amorphous In-Ga-Zn oxide (In:Ga:Zn = 2:1:2), 28 In atoms, defect-free, quenched sample 5; DFT-r2SCAN (remark: not checked against measurements; a learned potential made the glass); atom-to-atom spread (1σ) of the initial-state In 1s shift 0.32 eV; minimum initial-state In 1s binding energy shift relative to the mean -0.65 eV; highest initial-state In 1s binding energy minus the mean for the same atoms 0.59 eV